Simulation summary

According to HSE12, a Bi_Pd center (4-fold site) in Pd2Si (P31m) (1 of 18 replaced) has a N(E) within ~0.4 eV of E_F of 0.182 states/eV per atom.
At the rMS-RPBEl level, Co substituting for Ni (site 3 of 3) in Sc3Ni7B2 (C2/m) (1 in 21) shows a N(E) within ~0.4 eV of E_F of 0.527 states/eV per atom.
According to r²SCAN, Bi substituting for Ti (site 2 of 5) in Ti5V3Al2N6 (P3m1) (20% Bi) has a N(E) within ~0.4 eV of E_F of 0.414 states/eV per atom.
At the HISS+SOC level, PdAgF4 (P21/c) (remark: doubtful: a missing or small moment may come from starting with too little spin, or none) shows a N(E) within ~0.4 eV of E_F of 0.125 states/eV per atom.